compound & symmetry & case & functional & remark & result \\
\hline
AuAl2 & Fm-3m, #225 & isolated 1.49 nm thick (110) slab, 7 atomic layers & r2SCAN meta-GGA & - & relaxed interlayer spacing d_1,2 (layers numbered from the top) 2.105 Å; relaxed interlayer spacing d_2,3 (layers numbered from the top) 2.117 Å; relaxed interlayer spacing d_3,4 (layers numbered from the top) 2.115 Å \\
Os2Al3 & I4/mmm, #139 & isolated 0.36 nm thick (101) slab, 6 atomic layers, both faces Al-terminated and cut 0.59 Å above the next Al layer & r2SCAN meta-GGA & - & relaxed interlayer spacing d_1,2 (layers numbered from the top) 0.282 Å; relaxed interlayer spacing d_2,3 (layers numbered from the top) 1.184 Å; relaxed interlayer distance between layers 3 and 4 from the top (negative because their order is reversed) -0.422 Å \\
TaAs & I41md, #109 & isolated 0.59 nm thick (001) slab, 4 atomic layers, unlike faces with the top one Ta-terminated, with 8.4 O atoms/nm² adsorbed in an ordered layer on the top face & r2SCAN meta-GGA & - & relaxed interlayer spacing d_1,2 (layers numbered from the top) 1.235 Å; relaxed interlayer spacing d_2,3 (layers numbered from the top) 1.898 Å; relaxed interlayer spacing d_3,4 (layers numbered from the top) 1.077 Å \\
Ag & Fm-3m, #225 & isolated 1.19 nm thick (111) slab, 5 atomic layers, with 6.9 H atoms/nm² adsorbed in an ordered layer on the top face & r2SCAN meta-GGA & the adsorbed layer is unstable against desorbing as molecules & relaxed interlayer spacing d_1,2 (layers numbered from the top) 2.414 Å; relaxed interlayer spacing d_2,3 (layers numbered from the top) 2.373 Å; relaxed interlayer spacing d_3,4 (layers numbered from the top) 2.364 Å \\
Al3Hf & I4/mmm, #139 & isolated 0.45 nm thick (101) slab, D022 structure, 5 atomic layers, both faces Al-terminated and cut 0.90 Å above the next Al layer & r2SCAN meta-GGA & - & relaxed interlayer spacing d_1,2 (layers numbered from the top) 0.674 Å; relaxed interlayer spacing d_2,3 (layers numbered from the top) 0.960 Å; relaxed interlayer spacing d_3,4 (layers numbered from the top) 0.960 Å \\
RuAl & Pm-3m & free-standing 1.12 nm thick (111) film, 13 atomic layers, both faces Al-terminated, with 6.5 O atoms/nm² adsorbed in an ordered layer on the top face & r2SCAN meta-GGA & - & relaxed interlayer spacing d_1,2 (layers numbered from the top) 0.700 Å; relaxed interlayer spacing d_2,3 (layers numbered from the top) 1.029 Å; relaxed interlayer spacing d_3,4 (layers numbered from the top) 0.756 Å \\
OsAl & Pm-3m, #221 & isolated 0.42 nm thick (110) slab, 2 atomic layers & r2SCAN meta-GGA & - & relaxed interlayer spacing d_1,2 (layers numbered from the top) 2.161 Å \\